NaAgAuAs (space group Amm2, no. 38), 1 + 1 superlattice / PW91 / density of electronic states g(E) within roughly 0.4 eV on either side of the Fermi level 0.126 states/eV per atom
MoVTeSSe₂ (space group P3m1, no. 156), 1 + 1 superlattice / LDA / density of electronic states g(E) within roughly 0.4 eV on either side of the Fermi level 0.404 states/eV per atom / spin polarisation of the electronic states near the Fermi level -14.05 % / maximum spin magnetic moment on a single atom 0.581 μB
V (space group Im-3m) / r²SCAN / density of electronic states g(E) within roughly 0.4 eV on either side of the Fermi level 1.555 states/eV per atom / Drude plasma energy ħω_p averaged over directions 8.196 eV / direction-averaged ρλ 3.538 10⁻¹⁶ Ω m²; vs expt.: plasma energy 5.2 eV
HfTiPdZn (space group P4mm, no. 99), 1 + 1 superlattice / r²SCAN / density of electronic states g(E) within roughly 0.4 eV on either side of the Fermi level 0.860 states/eV per atom
γ′-Ni₃Ga / PBE / density of electronic states g(E) within roughly 0.4 eV on either side of the Fermi level 0.923 states/eV per atom / spin polarisation of the electronic states near the Fermi level -33.66 % / maximum spin magnetic moment on a single atom 0.275 μB
Ti2MoWCN (space group Imm2), 1 + 1 superlattice / AM05 / density of electronic states g(E) within roughly 0.4 eV on either side of the Fermi level 0.694 states/eV per atom
MnFeCo2Ni2 (space group P4mm), 1 + 1 superlattice / PBEsol (remark: doubtful) / density of electronic states g(E) within roughly 0.4 eV on either side of the Fermi level 1.346 states/eV per atom / spin polarisation of the electronic states near the Fermi level -24.93 % / maximum spin magnetic moment on a single atom 2.463 μB
BaTaO₃ (space group Pm3̄m, no. 221) / r²SCAN (remark: doubtful) / density of electronic states g(E) within roughly 0.4 eV on either side of the Fermi level 0.230 states/eV per atom
Ni₂PAs (space group P6̄m2, no. 187) / r²SCAN / density of electronic states g(E) within roughly 0.4 eV on either side of the Fermi level 0.454 states/eV per atom
YPtZn (space group I4mm, no. 107) / r²SCAN+rVV10 / density of electronic states g(E) within roughly 0.4 eV on either side of the Fermi level 0.366 states/eV per atom
Cu₃Sn (space group P6₃/mmc, no. 194) / WC / density of electronic states g(E) within roughly 0.4 eV on either side of the Fermi level 0.258 states/eV per atom
Ni₃Sn₂BiSb (space group Pm, no. 6), 2 + 2 superlattice / PBEsol / density of electronic states g(E) within roughly 0.4 eV on either side of the Fermi level 0.443 states/eV per atom
PtNiGe₂ (space group Pmn2₁, no. 31) / optB88-vdW / density of electronic states g(E) within roughly 0.4 eV on either side of the Fermi level 0.351 states/eV per atom
TaSnSe2S2 (space group Pm), 1 + 1 superlattice / LDA / density of electronic states g(E) within roughly 0.4 eV on either side of the Fermi level 0.330 states/eV per atom
HfTiSiGe (space group Pmmm, no. 47), 1 + 1 superlattice / PBEsol / density of electronic states g(E) within roughly 0.4 eV on either side of the Fermi level 0.566 states/eV per atom
NbWS₄ (space group P6̄m2, no. 187) / GFN1-xTB (tight binding) / density of electronic states g(E) within roughly 0.4 eV on either side of the Fermi level 0.491 states/eV per atom